orthorhombic HfTiGe2Si2 (1 1 0) surface (F222, orthorhombic), t_film = 8.7 Å
functional: DFT-PBE
surface formation energy: 1.79 J m-2

tetragonal BaIn2SiGe (I4mm, tetragonal)
functional: DFT-PBEsol
V/N: 25.3 A^3/atom

Li6CuAl (P-6m2)
functional: PBEsol+D3(BJ)
DOS within ~0.4 eV of EF: 0.355 states/eV per atom

monoclinic Si4N4SO (Cm, monoclinic), neutral missing N atom (VN) (site 1 of 2), 30 atoms/cell
functional: DFT-PBE
average outward movement of the atoms coordinating the defect site: -0.076 Å
maximum atomic displacement in the host lattice: 0.318 Å